formula; case; method; remark; result
amorphous In-Ga-Zn oxide (In:Ga:Zn = 2:1:3); 90 O atoms, defect-free, quenched sample 1; DFT-r2SCAN; "such values missed their lab check; a learned potential made the glass"; "mean size of the quadrupole coupling C_Q of ¹⁷O (over all) 2.90 MHz; mean size of the quadrupole coupling C_Q of ¹⁷O (over the 21 bonded to 3 metals) 4.27 MHz; mean size of the quadrupole coupling C_Q of ¹⁷O (over the 68 bonded to 4 metals) 2.50 MHz"
amorphous In-Ga-Zn oxide (In:Ga:Zn = 2:2:1); 98 O atoms, defect-free, quenched sample 3; r2SCAN with semicore states; "such values missed their lab check; a learned potential made the glass"; "mean size of the quadrupole coupling C_Q of ¹⁷O (over all) 3.86 MHz; mean size of the quadrupole coupling C_Q of ¹⁷O (over the 54 bonded to 3 metals) 4.92 MHz; mean size of the quadrupole coupling C_Q of ¹⁷O (over the 41 bonded to 4 metals) 2.57 MHz; mean size of the quadrupole coupling C_Q of ¹⁷O (over the 3 bonded to 5 metals) 2.42 MHz"
a-In-Ga-O (cation ratio In:Ga = 1:1); 108 O atoms, defect-free, melt-quenched sample 3; HSE06 on r2SCAN geometries; "such values missed their lab check; a learned potential made the glass"; "mean size of the quadrupole coupling C_Q of ¹⁷O (over all) 4.36 MHz; mean size of the quadrupole coupling C_Q of ¹⁷O (over the 73 bonded to 3 metals) 5.23 MHz; mean size of the quadrupole coupling C_Q of ¹⁷O (over the 34 bonded to 4 metals) 2.58 MHz"
a-In-Ga-O (cation ratio In:Ga = 2:1); 108 O atoms, defect-free, melt-quenched sample 1; HSE06 on r2SCAN geometries; "such values missed their lab check; a learned potential made the glass"; "mean size of the quadrupole coupling C_Q of ¹⁷O (over all) 4.07 MHz; mean size of the quadrupole coupling C_Q of ¹⁷O (over the 60 bonded to 3 metals) 5.12 MHz; mean size of the quadrupole coupling C_Q of ¹⁷O (over the 48 bonded to 4 metals) 2.76 MHz"
amorphous In2O3; 108 O atoms, defect-free, quenched sample 2; LAK on r2SCAN geometries; "such values missed their lab check; a learned potential made the glass"; "mean size of the quadrupole coupling C_Q of ¹⁷O (over all) 3.07 MHz; mean size of the quadrupole coupling C_Q of ¹⁷O (over the 45 bonded to 3 metals) 4.38 MHz; mean size of the quadrupole coupling C_Q of ¹⁷O (over the 62 bonded to 4 metals) 2.14 MHz"
a-In–Ga–Zn–O with cation ratio In:Ga:Zn = 1:2:1; 99 O atoms, defect-free, melt-quenched sample 3; DFT-r2SCAN; "such values missed their lab check; a learned potential made the glass"; "mean size of the quadrupole coupling C_Q of ¹⁷O (over all) 4.03 MHz; mean size of the quadrupole coupling C_Q of ¹⁷O (over the 61 bonded to 3 metals) 4.89 MHz; mean size of the quadrupole coupling C_Q of ¹⁷O (over the 38 bonded to 4 metals) 2.64 MHz"
low-density amorphous InGaZnO4 (5.24 g/cm³); 96 O atoms, defect-free, melt-quenched sample 5; LAK on r2SCAN geometries; "such values missed their lab check; a learned potential made the glass"; "mean size of the quadrupole coupling C_Q of ¹⁷O (over all) 3.75 MHz; mean size of the quadrupole coupling C_Q of ¹⁷O (over the 62 bonded to 3 metals) 4.44 MHz; mean size of the quadrupole coupling C_Q of ¹⁷O (over the 33 bonded to 4 metals) 2.42 MHz"
a-In–Ga–Zn–O with cation ratio In:Ga:Zn = 10:1:1; 105 O atoms, defect-free, melt-quenched sample 2; DFT-r2SCAN; "such values missed their lab check; a learned potential made the glass"; "mean size of the quadrupole coupling C_Q of ¹⁷O (over all) 3.07 MHz; mean size of the quadrupole coupling C_Q of ¹⁷O (over the 36 bonded to 3 metals) 4.58 MHz; mean size of the quadrupole coupling C_Q of ¹⁷O (over the 69 bonded to 4 metals) 2.29 MHz"
amorphous In-Ga-Zn oxide (In:Ga:Zn = 1:1:4); defect-free; LAK on r2SCAN geometries; "such values missed their lab check; a learned potential made the glass"; "mean size of the quadrupole coupling C_Q of ¹⁷O (mean over 4 quenched samples) 2.89 MHz; mean size of the quadrupole coupling C_Q of ¹⁷O (lowest of 4 quenched samples) 2.82 MHz; mean size of the quadrupole coupling C_Q of ¹⁷O (highest of 4 quenched samples) 2.93 MHz; scatter (1σ) of the mean size of the quadrupole coupling C_Q of ¹⁷O (over 4 quenched samples) 0.05 MHz; mean size of the quadrupole coupling C_Q of ⁶⁷Zn (mean over 4 quenched samples) 20.1 MHz; mean size of the quadrupole coupling C_Q of ⁶⁷Zn (lowest of 4 quenched samples) 18.6 MHz"
a-In–Ga–Zn–O with cation ratio In:Ga:Zn = 2:1:1; 99 O atoms, defect-free, melt-quenched sample 6; r2SCAN with semicore states; "such values missed their lab check; a learned potential made the glass"; "mean size of the quadrupole coupling C_Q of ¹⁷O (over all) 3.43 MHz; mean size of the quadrupole coupling C_Q of ¹⁷O (over the 44 bonded to 3 metals) 4.49 MHz; mean size of the quadrupole coupling C_Q of ¹⁷O (over the 55 bonded to 4 metals) 2.58 MHz"
am-Ga2O3; 108 O atoms, defect-free, melt-quenched sample 4; HSE06 on r2SCAN geometries; "such values missed their lab check; a learned potential made the glass"; "mean size of the quadrupole coupling C_Q of ¹⁷O (over all) 5.33 MHz; mean size of the quadrupole coupling C_Q of ¹⁷O (over the 97 bonded to 3 metals) 5.59 MHz; mean size of the quadrupole coupling C_Q of ¹⁷O (over the 9 bonded to 4 metals) 2.63 MHz"
a-Ga-Zn-O (cation ratio Ga:Zn = 2:1); 96 O atoms, defect-free, melt-quenched sample 2; r2SCAN with semicore states; "such values missed their lab check; a learned potential made the glass"; "mean size of the quadrupole coupling C_Q of ¹⁷O (over all) 4.78 MHz; mean size of the quadrupole coupling C_Q of ¹⁷O (over the 76 bonded to 3 metals) 5.10 MHz; mean size of the quadrupole coupling C_Q of ¹⁷O (over the 18 bonded to 4 metals) 3.35 MHz"
amorphous In-Ga-Zn oxide (In:Ga:Zn = 3:1:2); 96 O atoms, defect-free, quenched sample 6; LAK on r2SCAN geometries; "such values missed their lab check; a learned potential made the glass"; "mean size of the quadrupole coupling C_Q of ¹⁷O (over all) 2.78 MHz; mean size of the quadrupole coupling C_Q of ¹⁷O (over the 27 bonded to 3 metals) 4.09 MHz; mean size of the quadrupole coupling C_Q of ¹⁷O (over the 67 bonded to 4 metals) 2.27 MHz"
amorphous In-Ga-Zn oxide (In:Ga:Zn = 4:1:1); 102 O atoms, defect-free, quenched sample 2; LAK on r2SCAN geometries; "such values missed their lab check; a learned potential made the glass"; "mean size of the quadrupole coupling C_Q of ¹⁷O (over all) 3.15 MHz; mean size of the quadrupole coupling C_Q of ¹⁷O (over the 42 bonded to 3 metals) 4.40 MHz; mean size of the quadrupole coupling C_Q of ¹⁷O (over the 60 bonded to 4 metals) 2.28 MHz"
a-In–Ga–Zn–O with cation ratio In:Ga:Zn = 5:1:6; no defects introduced; HSE06 on r2SCAN geometries; "such values missed their lab check; a learned potential made the glass"; "mean size of the quadrupole coupling C_Q of ¹⁷O (mean over 4 quenched samples) 3.04 MHz; mean size of the quadrupole coupling C_Q of ¹⁷O (lowest of 4 quenched samples) 2.79 MHz; mean size of the quadrupole coupling C_Q of ¹⁷O (highest of 4 quenched samples) 3.21 MHz; scatter (1σ) of the mean size of the quadrupole coupling C_Q of ¹⁷O (over 4 quenched samples) 0.18 MHz; mean size of the quadrupole coupling C_Q of ⁶⁷Zn (mean over 4 quenched samples) 20.9 MHz; mean size of the quadrupole coupling C_Q of ⁶⁷Zn (lowest of 4 quenched samples) 20.6 MHz"
a-Ga-Zn-O (cation ratio Ga:Zn = 5:1); 102 O atoms, defect-free, melt-quenched sample 2; DFT-r2SCAN; "such values missed their lab check; a learned potential made the glass"; "mean size of the quadrupole coupling C_Q of ¹⁷O (over all) 4.90 MHz; mean size of the quadrupole coupling C_Q of ¹⁷O (over the 3 bonded to 2 metals) 5.14 MHz; mean size of the quadrupole coupling C_Q of ¹⁷O (over the 89 bonded to 3 metals) 5.11 MHz; mean size of the quadrupole coupling C_Q of ¹⁷O (over the 10 bonded to 4 metals) 2.95 MHz"
a-In–Ga–Zn–O with cation ratio In:Ga:Zn = 3:1:1; no defects introduced; DFT-r2SCAN; "such values missed their lab check; a learned potential made the glass"; "mean size of the quadrupole coupling C_Q of ¹⁷O (mean over 4 quenched samples) 3.27 MHz; mean size of the quadrupole coupling C_Q of ¹⁷O (lowest of 4 quenched samples) 3.06 MHz; mean size of the quadrupole coupling C_Q of ¹⁷O (highest of 4 quenched samples) 3.48 MHz; scatter (1σ) of the mean size of the quadrupole coupling C_Q of ¹⁷O (over 4 quenched samples) 0.18 MHz; mean size of the quadrupole coupling C_Q of ⁶⁷Zn (mean over 4 quenched samples) 21.8 MHz; mean size of the quadrupole coupling C_Q of ⁶⁷Zn (lowest of 4 quenched samples) 19.4 MHz"
a-Ga-Zn-O (cation ratio Ga:Zn = 1:5); 78 O atoms, defect-free, melt-quenched sample 2; DFT-r2SCAN; "such values missed their lab check; a learned potential made the glass"; "mean size of the quadrupole coupling C_Q of ¹⁷O (over all) 3.08 MHz; mean size of the quadrupole coupling C_Q of ¹⁷O (over the 23 bonded to 3 metals) 4.52 MHz; mean size of the quadrupole coupling C_Q of ¹⁷O (over the 54 bonded to 4 metals) 2.50 MHz"